DFT results

With rev-vdW-DF2, we obtain for the reaction CH3NH2* → CH2NH2* + H* on Ru(10-11) a r(C···H) of the scissile bond in the transition structure of 1.48 Å, a ν‡ (magnitude of the imaginary frequency, fixed slab) of 986 cm^-1, a net charge on the adsorbate at the saddle point (Bader partitioning) of -0.01 e and a zero-point energy correction to the forward activation energy of -0.16 eV. Calculations on cyclo[CH2CHCHCHCHCH]* decomposition to C6H6* and adsorbed atomic hydrogen on the (111) surface of nickel with rev-vdW-DF2 yield a r(C···H) of the scissile bond in the transition structure of 1.47 Å, a ν‡ (magnitude of the imaginary frequency, fixed slab) of 962 cm^-1, a net charge on the adsorbate at the saddle point (Bader partitioning) of -0.34 e and a zero-point energy correction to the forward activation energy of -0.13 eV.